First-principles data

Zr₈Co₂CuNi (No. 89) | r2SCAN (remark: without LO-TO splitting) | highest Γ-point phonon frequency 210 cm^-1
Ag₃AuSe₂ (No. 167), in the unit cell of Na₃AuSe₂ | r2SCAN (remark: without LO-TO splitting) | highest Γ-point phonon frequency 251 cm^-1
Al3InSe4 (Pm-3m), +1.6% uniaxial strain along [110] | HSE06 (remark: without LO-TO splitting) | highest Γ-point phonon frequency 188 cm^-1
SrGeNb₂O₈ (No. 12), -2% isotropic strain within the (001) plane | PET-OMAD-S (machine-learned potential) (remark: without LO-TO splitting) | highest Γ-point phonon frequency 896 cm^-1
ZrAlSe (No. 129) | HSE06 (remark: without LO-TO splitting) | highest Γ-point phonon frequency 384 cm^-1
TaRhPt (P63/mmc), on the lattice of TaRhCo | r2SCAN (remark: without LO-TO splitting) | highest Γ-point phonon frequency 281 cm^-1
Ag₂ZnGeS₂Te₂ (No. 42) | r2SCAN (remark: without LO-TO splitting) | highest Γ-point phonon frequency 311 cm^-1
LaAl₂LuO₆ (No. 156) | PBEsol (remark: without LO-TO splitting) | highest Γ-point phonon frequency 821 cm^-1
K₃ClBr₂ (No. 164), under 2 GPa pressure | r2SCAN+D4 (remark: without LO-TO splitting) | highest Γ-point phonon frequency 192 cm^-1
Pt₃Rh (No. 221) | HSE06 (remark: without LO-TO splitting) | highest Γ-point phonon frequency 208 cm^-1
BaCaPd₂Al₄ (No. 38) | HSE06 (remark: without LO-TO splitting) | highest Γ-point phonon frequency 316 cm^-1
Bi₃SbSe₂Te₄ (No. 160), +1.5% strain along the [11̄00] axis, no transverse cell relaxation | r2SCAN+D3(BJ) (remark: without LO-TO splitting) | highest Γ-point phonon frequency 172 cm^-1
Cs₄BeAs₂ (No. 166), in the unit cell of Cs₄BeP₂ | HSE06 (remark: without LO-TO splitting) | highest Γ-point phonon frequency 805 cm^-1
Zr₄RuRh (No. 123) | PBEsol (remark: without LO-TO splitting) | highest Γ-point phonon frequency 240 cm^-1
LiLuPtSn (F-43m) | SG4 (remark: without LO-TO splitting) | highest Γ-point phonon frequency 347 cm^-1
Cs₃Au₃P₂ (No. 166), +0.75% strain applied along the [112̄0] axis | r2SCAN (remark: without LO-TO splitting) | highest Γ-point phonon frequency 308 cm^-1